Computed values

tetragonal Sc<sub>4</sub>AgAlSi<sub>4</sub>(210) surface (#83) | r2SCAN | E<sub>vac</sub> − E<sub>F</sub> 4.3 eV
rhombohedral Sc<sub>2</sub>RuZn<sub>3</sub>(02-21) surface (#166) | r2SCAN | E<sub>vac</sub> − E<sub>F</sub> 3.8 eV
rhombohedral Ta<sub>2</sub>Mo<sub>5</sub>(11-26) surface (#166) | r2SCAN | E<sub>vac</sub> − E<sub>F</sub> 3.8 eV
Gd2GaSn (Amm2), (110) surface | r2SCAN | E<sub>vac</sub> − E<sub>F</sub> 3.7 eV
tetragonal Zr<sub>3</sub>Si<sub>2</sub>(310) surface (#127) | r2SCAN+rVV10 | E<sub>vac</sub> − E<sub>F</sub> 3.9 eV
hexagonal LaNi<sub>2</sub>Rh<sub>3</sub>(21-31) surface (#191), treated as non-magnetic | r2SCAN | E<sub>vac</sub> − E<sub>F</sub> 4.1 eV
tetragonal Mn<sub>2</sub>Fe<sub>5</sub>Al(112) surface (#123) | r2SCAN | E<sub>vac</sub> − E<sub>F</sub> 4.7 eV
cubic Ti<sub>3</sub>Nb<sub>13</sub>(211) surface (#221) | r2SCAN | E<sub>vac</sub> − E<sub>F</sub> 4.1 eV